DFT results

Ga₆N₅As (space group P3m1, No. 156) by AM05 (remark: doubtful: it includes the strain energy of another functional's geometry) => E_form -0.4 eV atom⁻¹
wurtzite GaP (space group P63mc) by TASK (remark: doubtful) => CBM effective mass 0.20 m_e; vs experiment: GaP (F-43m): electron mass 0.25 m_e (n-type, cyclotron mass, B along [100], pulsed-field cyclotron resonance)
indium yttrium aluminum nitride (In₂YAl₃N₆) (space group Cm, No. 8) by DFT (PBEsol) => volume 13 Å³ per atom
In₃B₅N₈ (space group P3m1, No. 156) by r2SCAN+D3(BJ)+SOC => theoretical Eg 0.0 eV